First-principles data

monoclinic OsCrLi2O6 (P2_1/c, No. 14) by r²SCAN → nearest-neighbour Os–O distance 1.88 angstrom, nearest-neighbour Cr–O distance 1.92 angstrom, nearest-neighbour Li–O distance 1.97 angstrom
TiNb2Sb (Ama2) by r²SCAN → volume-normalized absorption cross section of a small nanosphere in water (400–700 nm) 12 μm²/μm³, volume-normalized absorption cross section of a small nanosphere in water (700–1350 nm) 4.1 μm²/μm³
hexagonal SnAuLa3Se7 (P6_3, No. 173), 119Sn Mössbauer spectrum by r²SCAN+rVV10 → δ(Sn) relative to CaSnO3 or SnO2 1.60 mm/s, electric quadrupole splitting at the tin nucleus 0.23 mm/s, tin electric field gradient (Vzz) -2.82 ×10²¹ V/m², tin electric field gradient (EFG) asymmetry parameter 0.00
monoclinic MnLa2Tl3S6 (C2/m, No. 12) by r²SCAN+rVV10 → ΔHf -1.35 eV per atom
alpha-AgNpO5Se by r²SCAN+U → magnitude of ms(Np) with SOC 1.52 μB
orthorhombic AgBa (Pnma, No. 62) by r²SCAN → volume-normalized absorption cross section of a small nanosphere in water (400–700 nm) 37 μm²/μm³, volume-normalized absorption cross section of a small nanosphere in water (700–1350 nm) 7.6 μm²/μm³
tetragonal Ni9TaTi2 (P4/mmm, No. 123) by r²SCAN → DOS(EF) 0.84 per eV per atom
triclinic C12H12N2O5 (P-1, No. 2) by r²SCAN+rVV10 → energy above the ground-state hull 316 meV/atom, E_coh 4.91 eV per atom, D_calc 1.60 g/cc